orthorhombic BeHgZnTe3 (beryllium mercury zinc telluride) [Imm2, #44]; LDA; atomic volume 27 Å^3/atom
orthorhombic YScInN3 (yttrium scandium indium nitride) [Imm2, #44], -0.5% biaxial strain in the (001) plane; PET-OMat-S (machine-learned potential); atomic volume 13 Å^3/atom